Calculated properties

BeHSCl (Cc) by time-dependent LDA → main EELS peak energy (TDDFT) 20.6 eV
Rb₃TaO₄ (rubidium tantalum oxide) (C2) by r2SCAN → theoretical electronic band gap 3.79 eV
brannerite CdV₂O₆ by r2SCAN+rVV10 → pressure coefficient of the mean refractive index 12.09 10⁻³ per GPa, largest stress-optical coefficient 18.98 per TPa, largest longitudinal-mode acousto-optic figure of merit 32.08 10⁻¹⁵ s³/kg, Brillouin figure (n⁷p²/ρv)_max 1793 10⁻⁹ m² s/kg
YPt₂In intermetallic (Fm3̄m), wavelength: 633, thickness: 10 by PBEsol → lowest of the three principal plasma energies 6.49 eV, ratio of the second-largest to the largest principal plasma energy 1, R at 633 nm 74 %, −ε′/ε″ (633 nm) 1.68, lightness L* 77, CIELAB red–green component 14
Sr₈Ni₂GeSi (P6̄m2) by r2SCAN → mass density 3.23 g/cc, formation energy with respect to competing phases 71 meV atom⁻¹, cohesive energy per atom 2.95 eV/atom, total DOS at the Fermi energy 0.83 per eV per atom
Yb₂Pd₂In intermetallic (P4/mbm) by PBEsol, at 300 K with vibrations → vibrationally corrected PBEsol equilibrium volume at room temperature 21.47 Å3/atom
Heusler ScCu2In (Fm-3m) by isotropic Eliashberg theory in PBEsol → isotropic Eliashberg T_c 0.0 K
SmCrS₃ (samarium chromium sulfide) (Pnma) by r2SCAN → heat of formation -1.73 eV/atom